DFT results

ScCuBrI<sub>3</sub> (space group P1) was studied in optB88-vdW, where its theoretical electronic band gap equals 2.36 eV.